First-principles data

| Crystal | Symmetry | Case | Method | Remark | Result |
|---|---|---|---|---|---|
| Si | Fd-3m | brittle cleavage along a (111) sheet of As solutes occupying Si lattice sites, 1 As per 4 primitive in-plane unit cells (planar density 1.95 × 10¹⁴ cm⁻²), electrically neutral cell, fracture plane between layers initially 2.36 Å apart | r2SCAN | - | max. atomic magnetic moment (rigid opening displacement δ = 0.9 Å) 0.18 Bohr magnetons; max. atomic magnetic moment (rigid opening displacement δ = 1.4 Å) 0.23 Bohr magnetons; max. atomic magnetic moment (rigid opening displacement δ = 2.2 Å) 0.26 Bohr magnetons; max. atomic magnetic moment (rigid cleavage, fully separated) 0.26 Bohr magnetons |
| TiSi2 | Fddd | unsupported 0.64-nm-thick nanosheet with (001) faces, made, a < b < c, 3 atomic layers thick, ordered F adlayer on the top surface at 5.1 atoms/nm² | r2SCAN | magnetic here, unlike the bulk, perhaps spuriously; functionals differ widely on its moments | largest atomic moment, m_max 0.33 Bohr magnetons; minimum local magnetic moment (negative if antiparallel to the largest) -0.08 Bohr magnetons; sum of local magnetic moments per 10-atom cell 0.29 Bohr magnetons |
| TaAs | I41md | unsupported 1.76-nm-thick nanosheet with (001) faces, made, Ta-terminated upper face, dissimilar lower face, 12 atomic layers | RPBE on rescaled r2SCAN geometries | - | largest atomic moment, m_max 0.70 Bohr magnetons; minimum local magnetic moment (negative if antiparallel to the largest) -0.01 Bohr magnetons; sum of local magnetic moments per 12-atom cell 0.74 Bohr magnetons |
| Co | P63/mmc | brittle cleavage along a (0001) sheet of Ti solutes occupying Co lattice sites, 1 Ti per 4 primitive in-plane unit cells (planar density 4.78 × 10¹⁴ cm⁻²), electrically neutral cell, fracture plane between layers initially 1.98 Å apart | PBEsol | - | max. atomic magnetic moment (rigid opening displacement δ = 2.2 Å) 1.79 Bohr magnetons; max. atomic magnetic moment (rigid cleavage, fully separated) 1.78 Bohr magnetons |
| Rh | Fm-3m | unsupported 1.76-nm-thick nanosheet with (111) faces, made, 8 atomic layers thick, top surface covered by an ordered nitrogen overlayer at 8 atoms nm⁻² | RPBE on rescaled r2SCAN geometries | functionals differ widely on its moments | largest atomic moment, m_max 0.00 Bohr magnetons |
| ZrN | Fm-3m | unsupported 0.65-nm-thick nanosheet with (110) faces, made, 4-layer slab | PBEsol on rescaled r2SCAN geometries | functionals differ widely on its moments | largest atomic moment, m_max 0.00 Bohr magnetons |
| Ir | Fm-3m | suspended 0.81 nm diameter [111]-oriented nanowire, 24 atoms per period | PBEsol on rescaled r2SCAN geometries | functionals differ widely on its moments | largest atomic moment, m_max 0.00 Bohr magnetons |
| Ru | P63/mmc | suspended 0.94 nm diameter [10-10]-oriented nanowire, 24 atoms per period | RPBE on rescaled r2SCAN geometries | functionals differ widely on its moments | largest atomic moment, m_max 0.42 Bohr magnetons; minimum local magnetic moment (negative if antiparallel to the largest) -0.01 Bohr magnetons; sum of local magnetic moments per 24-atom cell 2.32 Bohr magnetons |
| TiN | Fm-3m | unsupported 1.8-nm-thick nanosheet with (110) faces, made, 12-layer slab | PBEsol on rescaled r2SCAN geometries | functionals differ widely on its moments | largest atomic moment, m_max 0.00 Bohr magnetons |
| NbAs | I41md | suspended 0.43 nm diameter [110]-oriented nanowire, 4-atom Nb2As2 repeat unit | PBEsol on rescaled r2SCAN geometries | - | largest atomic moment, m_max 1.05 Bohr magnetons; minimum local magnetic moment (negative if antiparallel to the largest) -0.70 Bohr magnetons; sum of local magnetic moments per 4-atom cell 0.36 Bohr magnetons |
| CoSi | P213 | free-standing 0.42 nm diameter [111] nanowire, 10 atoms per repeat, as Co5Si5 | r2SCAN | partly reconstructed from the ideal cut; a lower magnetic state may have been missed; magnetic here, unlike the bulk, perhaps spuriously | largest atomic moment, m_max 1.87 Bohr magnetons; minimum local magnetic moment (negative if antiparallel to the largest) -1.21 Bohr magnetons; sum of local magnetic moments per 10-atom cell 3.16 Bohr magnetons |
| AlCo | Pm-3m | suspended 0.85 nm diameter [110]-oriented nanowire, 20-atom Al10Co10 repeat unit | r2SCAN on rescaled PBEsol geometries | - | largest atomic moment, m_max 1.66 Bohr magnetons; minimum local magnetic moment (negative if antiparallel to the largest) -1.65 Bohr magnetons; sum of local magnetic moments per 20-atom cell 2.04 Bohr magnetons |
| AlRu | Pm-3m | unsupported 2.95-nm-thick nanosheet with (110) faces, made, 14-layer slab | RPBE on rescaled r2SCAN geometries | functionals differ widely on its moments | largest atomic moment, m_max 0.00 Bohr magnetons |
| MoP | P-6m2 | free-standing 1.78 nm thick (11-20) film, 11 atomic layers | RPBE on rescaled r2SCAN geometries | functionals differ widely on its moments | largest atomic moment, m_max 0.00 Bohr magnetons |
| CoSi2 | Fm-3m | free-standing 0.6 nm diameter [100] nanowire, 12 atoms per repeat, as Co4Si8 | RPBE on rescaled r2SCAN geometries | partly reconstructed from the ideal cut | largest atomic moment, m_max 0.78 Bohr magnetons; minimum local magnetic moment (negative if antiparallel to the largest) -0.01 Bohr magnetons; sum of local magnetic moments per 12-atom cell 1.19 Bohr magnetons |
| NbP | I41md | unsupported 1.09-nm-thick nanosheet with (112) faces, made, Nb-terminated upper face, dissimilar lower face, 10 atomic layers | RPBE on rescaled r2SCAN geometries | functionals differ widely on its moments | largest atomic moment, m_max 0.00 Bohr magnetons |